DFT results

Substitutional S on the C site at the C-core 30° Shockley partial in SiC (space group F4̄3m, no. 216) (Burgers vector 1/6⟨112⟩, line along ⟨110⟩, glide plane (111), core structure: glide set, with its core atoms paired along the line, one defect per 12.3 Å of line) was studied in r2SCAN (remark: not checked against measurements), where its transition level above the bulk valence band (+1/0, at the core) equals 0.94 eV.
Within r2SCAN, O_As at the Al core of the 30° Shockley partial dislocation in AlAs (space group F4̄3m, no. 216) (Burgers vector 1/6⟨112⟩, line along ⟨110⟩, glide plane (111), core structure: glide set, with its core atoms paired along the line, one defect per 16.1 Å of line) (remark: not checked against measurements; includes the potential of a charged line, which depends on the cell) is found to have a transition level above the bulk valence band (+1/-1, at the core) of 1.24 eV.